DFT results

rock-salt LiCl (Fm-3m) was studied in HSE, where its theoretical band gap equals 7.6 eV. When it is measured, the band gap is 9.5 eV (NaCl structure, approximate value).
Within rev-vdW-DF2, Sr$_{2}$TiSnO$_{6}$ (P4/m) (-2.25% biaxial strain in the (110) plane) is found to have a theoretical band gap of 2.5 eV.
LaYSc$_{2}$O$_{6}$ (R32) was studied in GGA-PBE, where its theoretical band gap equals 3.9 eV.
Within HSE06@PBE, Al$_{2}$TaNbO$_{8}$ (Pnc2) (-0.75% biaxial strain in the (100) plane) is found to have a theoretical band gap of 5.0 eV.
AgGa$_{4}$ (P$\bar{6}$m2) was studied in GGA-PBEsol, where its theoretical band gap equals 0.0 eV.
alpha-stannous oxide (P4/nmm) was studied in r²SCAN+D3(BJ) (remark: doubtful: the gap is so narrow that the bands may be crossed or inverted), where its theoretical band gap equals 0.0 eV. In experiments on it, the band gap is 0.7 eV.
3C-carborundum was studied in PBE+D3(BJ), where its theoretical band gap equals 1.4 eV. As measured, it has a band gap of 2.2 eV (3C, 298 K).
antifluorite dilithium telluride was studied in WC, where its theoretical band gap equals 2.4 eV.
ZnAl$_{2}$SiO$_{6}$ (I4/m) was studied in r²SCAN+D3(BJ), where its theoretical band gap equals 2.6 eV.
TiSTe (P3m1) was studied in PBE+D3(BJ), where its theoretical band gap equals 0.0 eV.
Within GGA-PBEsol, NbTa$_{3}$ (Cmmm) (on the lattice of NbW3) is found to have a theoretical band gap of 0.0 eV.
Ni8Ge3Si (Imm2) (at 12 GPa) was studied in RPBE, where its theoretical band gap equals 0.0 eV.
Within GGA-PBEsol, Al3B3N5Sb (Cm) is found to have a theoretical band gap of 0.0 eV.
Within r²SCAN+D3(BJ), Sc$_{3}$AlN$_{4}$ (Pm) is found to have a theoretical band gap of 1.3 eV.
ZrTiSi$_{2}$ (Pmn2$_{1}$) (+1% biaxial strain in the (001) plane) was studied in MS2, where its theoretical band gap equals 0.0 eV.
YGdO$_{3}$ (P3m1) was studied in r²SCAN, where its theoretical band gap equals 4.4 eV.